DFT results

Q: What does LDA give for HfFe4Au [F-43m]?
A: The net moment is 0.99 μB per atom.

Q: What does r²SCAN give for hexagonal close-packed titanium (uniaxially strained by +1% along [11-20], zero transverse strain) (remark: without LO-TO splitting)?
A: The top optical phonon is 166 cm⁻¹.

Task: estimate the LDA result for HfScAu8Zn2 [P-1] (under 4.5 GPa).
Answer: density of states within about 0.4 eV of the Fermi level 0.318 states/eV per atom

Task: estimate the PBEsol result for BaHfP2O8 [P-3m1] (-0.75% biaxial strain in the (0001) plane).
Answer: lowest optical phonon at the zone centre (negative if imaginary) -81.32 cm⁻¹, mean electronic relative permittivity 3.082, long-wavelength refractive index (mean over directions) 1.756 and birefringence (extraordinary less ordinary index) 0.005

Q: What does PET-OMat-S (machine-learned potential) give for ScIn2BN4 [C2/m]?
A: The volume is 11.2 Å³ per atom.

Task: estimate the optB88-vdW result for SnZnSe2 [P6_3mc].
Answer: lowest optical phonon at the zone centre (negative if imaginary) 24.51 cm⁻¹

Q: What does r²SCAN give for La2Ni2Zn [C2/m]?
A: The computed band gap is 0.00 eV.

Task: estimate the PBEsol result for Ag2Zn [Fmmm].
Answer: density of states within about 0.2 eV of the Fermi level 0.270 states/eV per atom and mean Fermi velocity 11.44 10⁵ m/s

Task: estimate the r²SCAN result for strontium selenate (SrSeO4) [I4_1/a] (-2.25% equibiaxial strain in (001)).
Answer: static permittivity 9.3

Q: What does r²SCAN give for In2PSb [R3m] (under 3 GPa)?
A: The change in volume is -4.964 %.

Task: estimate the PBEsol result for CrAu5 [Cmmm] (-2.25% biaxial strain in the (001) plane).
Answer: net moment 0.00 μB per atom

Task: estimate the r²SCAN+rVV10 result for ilmenite-type MnSnO3 [R-3] (remark: not the ground state).
Answer: largest spin moment on one atom 4.340 μB

Q: What does HSE06 give for LuWF6 [Fm-3m] (remark: doubtful: the result may have an error that comes from the set-up or the analysis; without LO-TO splitting)?
A: The top optical phonon is 529 cm⁻¹.

Task: estimate the PET-OMat-S (machine-learned potential) result for gupeiite (triiron silicide).
Answer: lowest optical phonon at the zone centre (negative if imaginary) 250.5 cm⁻¹

Task: estimate the r²SCAN result for YRh [P6_3/mmc] (remark: without LO-TO splitting).
Answer: top optical phonon 191 cm⁻¹

Task: estimate the PBEsol result for Sr6ZrO8 [Fm-3m] (remark: doubtful).
Answer: hole mass (harmonic mean over directions) 1.271 m_e

Q: What does HSE06 give for SrCa2Bi2 [P-3m1]?
A: The computed band gap is 1.41 eV.

Q: What does r²SCAN give for Li2SnGeSe3S [Cm] (-1.6% biaxial strain in the (100) plane)?
A: The volume is 23.8 Å³ per atom.

Q: What does PBEsol give for CaLaAgSeTe2 [Cmcm] (remark: doubtful)?
A: The static permittivity is 19.8.

Task: estimate the PBEsol result for KLiTe [P-6m2] (remark: doubtful).
Answer: hole mass (harmonic mean over directions) 0.722 m_e

Q: What does PET-OMat-S (machine-learned potential) give for LaNiGe [P-6m2]?
A: The shear modulus (Hill average) is 20.67 GPa, the Young's modulus (Hill average) is 57.19 GPa, the elastic constant C11 is 119.6 GPa, the elastic constant C12 is 88.80 GPa, the elastic constant C13 is 61.20 GPa and the elastic constant C33 is 93.45 GPa.

Task: estimate the SCAN+rVV10 result for W4C3 [Cmmm].
Answer: energy of formation 0.16 eV per atom

Task: estimate the DD-RSH-CAM result for CsLi2As [Pmmn] (on the lattice of CsLi2Sb).
Answer: computed smallest direct gap 1.335 eV

Task: estimate the PBEsol result for hcp Rh [P63/mmc] (at 8 GPa).
Answer: resistivity from phonons at 300 K (in the basal plane) 8.259 μΩ cm, resistivity from phonons at 300 K (along c) 5.394 μΩ cm, electron-phonon coupling constant λ 0.442 and electrons' mean free path at 300 K 6.006 nm
Measurements on Rh (Fm-3m) at ambient pressure find a resistivity of 4.7 μΩ cm (273 K, electrodeposit), a resistivity of 4.33 μΩ cm (273 K) and an electron–phonon coupling constant of 0.27 (empirical, from tunnelling, Tc and specific heat).

Q: What does PET-OMAD-S (machine-learned potential) give for W3Ta [Pm-3n]?
A: The shear modulus (Hill average) is 112.4 GPa, the Young's modulus (Hill average) is 295.6 GPa, the elastic constant C11 is 488.6 GPa, the elastic constant C12 is 155.9 GPa, the elastic constant C44 is 85.99 GPa and the Poisson's ratio (Hill average) is 0.315.

Q: What does r²SCAN+rVV10 give for Pb2TeCl2 [R-3m]?
A: The computed smallest direct gap is 2.116 eV.

Task: estimate the PET-OMat-S (machine-learned potential) result for KRuSe2 [R3m].
Answer: bulk modulus 51 GPa

Task: estimate the PBEsol result for Ca2O2Cl3 [C2/m] (uniaxially strained by -3% along [100], zero transverse strain).
Answer: density of states within about 0.2 eV of the Fermi level 0.613 states/eV per atom, energy relative to the unstrained cell 2.203 meV/atom and uniaxial stress, positive in tension -1.104 GPa

Q: What does MS0 give for HgPbS [P3m1] (on the lattice of HgSnS)?
A: The computed band gap is 0.00 eV.

Task: estimate the PET-MAD-S 1.6 (machine-learned potential) result for Ta3Se2 [I4/mmm] (remark: doubtful: it includes the strain energy of another functional's geometry).
Answer: energy of formation -0.60 eV per atom

Q: What does PBEsol give for Ti2NiAg [P4/mmm] (on the lattice of Sc2NiAg)?
A: The computed band gap is 0.00 eV.

Task: estimate the r²SCAN result for zinc nitride (Zn3N2) [P-3m1].
Answer: density 6.834 g/cm³, mean distance to the nearest neighbour 2.081 Å, lattice constant a 3.334 Å, lattice constant c 5.659 Å and mean distance from the Zn site to its first shell of neighbours 2.180 Å
Experimentally, Zn3N2 (cubic, Ia-3) has a density of 6.22 g/cm³ (298 K).